First-principles data

Bi4 Mg1 O8 (#2), -2% biaxial strain in the (001) plane | DFT-PBEsol | energy difference ΔE with respect to the unstrained lattice 6.653 meV per atom | average in-plane normal stress (+ tensile, − compressive) -3.636 GPa